Computed values

When F₃O₃Rb₃W (R3) is calculated with HSE06+BSE, the binding energy of the lowest Q = 0 exciton is 3.279 eV, the lowest dipole-allowed exciton energy is 4.294 eV and the RI at 589 nm (incl. excitons) is 1.679.
Measurements on SiO2 (Cc) find a refractive index of 1.47 (tridymite, at 589 nm, average over directions). Measurements on SiO2 (α-quartz, P3121) find an exciton binding energy of 0.6 eV (single crystal, approximate, absorption edge minus first exciton peak). We ran HSE06+BSE on silicon dioxide (Cc) and found that its binding energy of the lowest Q = 0 exciton is 1.303 eV and its RI at 589 nm (incl. excitons) is 1.538.